First-principles data

La4SnSe3 (I4/mmm), Sb substituting for Sn, 1 in 4; r2SCAN; lattice parameter along the a axis: 6.247 Å; unit cell dimension c: 12.48 Å; average bond length at the dopant site (6 nearest neighbors): 3.152 Å; ΔV_atom/V_atom: -0.113 %
YSc4AlN6 (P2/m), Sr substituting for Y, 1 in 4; r2SCAN; lattice parameter along the a axis: 5.599 Å; b-axis lattice constant: 3.180 Å; unit cell dimension c: 7.877 Å; average bond length at the dopant site (6 nearest neighbors): 2.439 Å; ΔV_atom/V_atom: 1.591 %
InAl3P2As2 (P3m1), selenium on the phosphorus site (next to 1 Al and 3 In), substitution level 1/18; r2SCAN; lattice parameter along the a axis: 4.015 Å; unit cell dimension c: 13.21 Å; average bond length at the dopant site (4 nearest neighbors): 2.625 Å; ΔV_atom/V_atom: 0.386 %
W2SeTe3 (Pm); r2SCAN+D3(BJ); lattice parameter along the a axis: 6.254 Å; b-axis lattice constant: 3.430 Å; unit cell dimension c: 7.070 Å; ρ_calc: 9.083 g/cc; mean nearest-neighbour distance: 2.650 Å; β angle of the conventional unit cell: 90.92 deg